Computed values

Q: What does binary-encounter-Bethe (BEB) theory on Hartree-Fock orbitals with an ωB97M-V threshold give for gaseous SiMe2(SiH3) (name: dimethyl(silyl)silicon) (remark: not checked against measurements)?
A: The peak electron-impact TICS is 14.0 Å² and the electron energy at the peak of the ionisation cross section is 63 eV.

Task: estimate the binary-encounter-Bethe (BEB) theory on Hartree-Fock orbitals with an ωB97M-V threshold result for gaseous [ZnF2]2 (name: zinc difluoride dimer) (remark: not checked against measurements; its ionization threshold is unsure).
Answer: peak electron-impact TICS 9.01 Å² and electron energy at the peak of the ionisation cross section 133 eV

Task: estimate the binary-encounter-Bethe (BEB) theory on Hartree-Fock orbitals with an ωB97M-V threshold result for gaseous Ir(allyl) (name: (allyl)iridium) (remark: not checked against measurements; Hartree-Fock's electronic state may differ from DFT's).
Answer: peak electron-impact TICS 15.8 Å² and electron energy at the peak of the ionisation cross section 68 eV

Task: estimate the binary-encounter-Bethe (BEB) theory on Hartree-Fock orbitals with an ωB97M-V threshold result for gaseous SnFI (name: fluoroiodotin) (remark: not checked against measurements).
Answer: peak electron-impact TICS 9.79 Å² and electron energy at the peak of the ionisation cross section 60 eV

Task: estimate the binary-encounter-Bethe (BEB) theory on Hartree-Fock orbitals with an ωB97M-V threshold result for gaseous As(OH)3 (name: trihydroxyarsine) (remark: not checked against measurements).
Answer: peak electron-impact TICS 8.13 Å² and electron energy at the peak of the ionisation cross section 90 eV

Q: What does binary-encounter-Bethe (BEB) theory on Hartree-Fock orbitals with an ωB97M-V threshold give for gaseous FeBr(CO) (name: bromo(carbonyl)iron) (remark: not checked against measurements; Hartree-Fock's electronic state may differ from DFT's)?
A: The peak electron-impact TICS is 9.41 Å² and the electron energy at the peak of the ionisation cross section is 76 eV.

Task: estimate the binary-encounter-Bethe (BEB) theory on Hartree-Fock orbitals with an ωB97M-V threshold result for gaseous Si(NEt2) (name: (diethylamido)silicon) (remark: not checked against measurements).
Answer: peak electron-impact TICS 16.6 Å² and electron energy at the peak of the ionisation cross section 68 eV

Task: estimate the binary-encounter-Bethe (BEB) theory on Hartree-Fock orbitals with an ωB97M-V threshold result for gaseous LaMe2 (name: dimethyllanthanum) (remark: not checked against measurements; Hartree-Fock's electronic state may differ from DFT's).
Answer: peak electron-impact TICS 13.7 Å² and electron energy at the peak of the ionisation cross section 58 eV

Q: What does binary-encounter-Bethe (BEB) theory on Hartree-Fock orbitals with an ωB97M-V threshold give for gaseous AlCl(NH2)2 (name: diamidochloroaluminium) (remark: not checked against measurements)?
A: The peak electron-impact TICS is 10.8 Å² and the electron energy at the peak of the ionisation cross section is 72 eV.

Q: What does binary-encounter-Bethe (BEB) theory on Hartree-Fock orbitals with an ωB97M-V threshold give for gaseous AlH2(iBu) (name: dihydrido(isobutyl)aluminium) (remark: not checked against measurements)?
A: The peak electron-impact TICS is 14.7 Å² and the electron energy at the peak of the ionisation cross section is 69 eV.

Task: estimate the binary-encounter-Bethe (BEB) theory on Hartree-Fock orbitals with an ωB97M-V threshold result for gaseous SnClBr3 (name: tribromochlorotin) (remark: not checked against measurements).
Answer: peak electron-impact TICS 17.2 Å² and electron energy at the peak of the ionisation cross section 64 eV

Task: estimate the binary-encounter-Bethe (BEB) theory on Hartree-Fock orbitals with an ωB97M-V threshold result for gaseous CFCl2I (name: dichlorofluoroiodomethane) (remark: not checked against measurements).
Answer: peak electron-impact TICS 12.9 Å² and electron energy at the peak of the ionisation cross section 72 eV

Q: What does binary-encounter-Bethe (BEB) theory on Hartree-Fock orbitals with an ωB97M-V threshold give for gaseous GaMe2(nPr) (name: dimethyl(propyl)gallium) (remark: not checked against measurements)?
A: The peak electron-impact TICS is 17.3 Å² and the electron energy at the peak of the ionisation cross section is 74 eV.

Task: estimate the binary-encounter-Bethe (BEB) theory on Hartree-Fock orbitals with an ωB97M-V threshold result for gaseous TaF2Cl3 (name: trichlorodifluorotantalum) (remark: not checked against measurements; Hartree-Fock's electronic state may differ from DFT's).
Answer: peak electron-impact TICS 13.3 Å² and electron energy at the peak of the ionisation cross section 86 eV

Q: What does binary-encounter-Bethe (BEB) theory on Hartree-Fock orbitals with an ωB97M-V threshold give for gaseous Hf(OH)4 (name: tetrahydroxohafnium) (remark: not checked against measurements; Hartree-Fock's electronic state may differ from DFT's)?
A: The peak electron-impact TICS is 11.1 Å² and the electron energy at the peak of the ionisation cross section is 94 eV.

Q: What does binary-encounter-Bethe (BEB) theory on Hartree-Fock orbitals with an ωB97M-V threshold give for gaseous SiH2(OiPr) (name: dihydrido(isopropoxo)silicon) (remark: not checked against measurements)?
A: The peak electron-impact TICS is 13.0 Å² and the electron energy at the peak of the ionisation cross section is 75 eV.